DFT results

[PET-MAD, on structures that it relaxed and DFT didn't] K₂MnP₂(010) (#72) (remark: on (010), next to K, Mn and P): N₂ dissociation barrier starting from the gas-phase molecule, with energies and relaxed structures from a machine-learned interatomic potential = 2.79 eV, N₂ dissociation barrier from the adsorbed state, with energies and relaxed structures from a machine-learned interatomic potential = 2.93 eV, MLIP transition-state energy for N₂ dissociation on MLIP-relaxed structures = 2.791 eV, MLIP energy of adjacent coadsorbed N₂ fragments (MLIP-relaxed structures) = 0.81 eV
[PET-MAD, on structures that it relaxed and DFT didn't] L12 HfIr₃(111) (remark: on (111), next to Hf and Ir): N₂ dissociation barrier starting from the gas-phase molecule, with energies and relaxed structures from a machine-learned interatomic potential = 0.90 eV, N₂ dissociation barrier from the adsorbed state, with energies and relaxed structures from a machine-learned interatomic potential = 1.85 eV, MLIP transition-state energy for N₂ dissociation on MLIP-relaxed structures = 0.90 eV, MLIP energy of adjacent coadsorbed N₂ fragments (MLIP-relaxed structures) = -0.16 eV
[PET-MAD, on structures that it relaxed and DFT didn't] Dy₂SSe(101̄4) (#166) (remark: on (10−14), next to Dy): N₂ dissociation barrier starting from the gas-phase molecule, with energies and relaxed structures from a machine-learned interatomic potential = 2.16 eV